Computed values

| Crystal | Space group | Method | Remark | Result |
|---|---|---|---|---|
| AlB2-type CrB$_2$ | P6/mmm, #191 | DFT (PBEsol) | without LO-TO splitting | highest optical phonon frequency at Γ 949 1/cm |
| SrLuAuSTe$_2$ | Cmcm, #63 | r2SCAN meta-GGA | doubtful | average high-frequency dielectric constant 8.422; isotropically averaged refractive index n(λ → ∞) 2.902 |